Calculated properties

Calculations on Rb3CaV2F9 (P-3m1) with r2SCAN+U yield a hole effective mass mh* in the (001) plane of 26 m0.

With r²SCAN, we obtain for Ac2O2(SO4) (C2/c) a m*h,b of 1.6 m0 and a hole effective mass along c of 2.3 m0.

Calculations on Li3BiO3 (P-1) with r²SCAN yield a hole effective mass at 13° from the c* axis of 1.6 m0, an effective mass of holes in a direction inclined at 18° to [110] of 8.9 m0 and an effective mass of holes in a direction inclined at 21° to [1−10] of 14 m0.

Calculations on Sr6MgW4O18 (P1) with r2SCAN+U yield a hole effective mass mh* at 2° from [010] of 18 m0.